Computed values

r²SCAN+rVV10 predicts that a Xe atom (bonded to 2 F) of intact adsorbed XeF2 on bare GaN(10-10) (coverage 1.01 per nm²) (remark: at best metastable, as a reacted form is lower) has a minimum bond distance r_min(Xe–F) of 1.99 Å, a longest Xe–F bond length of 2.21 Å and a z − z(top heavy atom of the adsorbate-free surface) of 2.7 Å.